First-principles data

| Formula | Case | Method | Remark | V_O filling energy per ½N$_2$ (charge 0 vacant, -1 occupied, ε$_F$ at the CBM, negative if energy is released) [eV] | V_O filling energy per ½N$_2$ (charge +2 vacant, -1 occupied, ε$_F$ at the CBM, negative if energy is released) [eV] |
|---|---|---|---|---|---|
| O-site N dopant in a-InGaZnO$_4$ | on a host O site, original nearest neighbours Ga (1.84 Å), Ga (1.88 Å) and Zn (2.03 Å) | HSE06 hybrid DFT | a learned potential made the glass; not checked against measurements, and a related check on crystals missed; one site in one model | 0.28 | 0.15 |